DFT results

formula; space group; theory; volume [Å³ per atom]
RhCoGe2; P21/c, monoclinic; r2SCAN; 14.2
AcNiIrInGa; P4/nmm; r2SCAN; 20.3